First-principles data

compound & symmetry & system & functional & result & experiment \\
\hline
paramontroseite VO2 & Pnma & no spin & r²SCAN+U & formation energy -2.24 eV/atom & V2O4 (P21/c): formation enthalpy = -344 kcal/mol (298 K) \\
(111) cubic TiFeIrSi surface & F$\bar{4}$3m & - & r²SCAN & surface energy 1.95 J/m2 & - \\
orthorhombic Cr$_2$Te$_2$S & Pbcn & - & r²SCAN+rVV10 & shear modulus 47 GPa; Young's modulus 117 GPa & - \\
tetragonal Y$_2$ZrCo$_2$ & P4/mbm & - & GGA-PBEsol & density 6.58 g/cm³; energy above competing phases 89 meV/atom; states at Fermi level 0.74 per eV per atom & - \\
cubic LuCu$_7$O$_{12}$ & Im$\bar{3}$ & - & r²SCAN & largest atomic moment 0.76 μB; magnetisation 0.00 T; lead of parallel spins over the best other order -102 meV per magnetic atom & - \\
orthorhombic CuNi$_2$O$_3$ & Ama2 & - & r²SCAN+U & bulk modulus 200 GPa & - \\
tetragonal TcMn$_4$Os$_5$ & P4/mmm & - & r²SCAN & net magnetic moment 0.00 μB/atom & - \\
HfSn & P213 & - & GGA-PBEsol & formation energy -0.34 eV/atom & - \\
RbMo3Se3 & P63/m & - & r²SCAN+rVV10 & formation energy -0.84 eV/atom & - \\
Fe2Pt & I41/amd & - & r²SCAN & volume 13.4 Å³/atom & - \\
Li5Cu14Au4As2Cl3 & P4/mmm & - & r²SCAN & density 8.06 g/cm³; energy above competing phases 18 meV/atom; cohesive energy 3.60 eV/atom; states at Fermi level 0.25 per eV per atom & - \\
orthorhombic VPdGe & Pnma & - & r²SCAN & lead of parallel spins over the best other order -174 meV per magnetic atom & - \\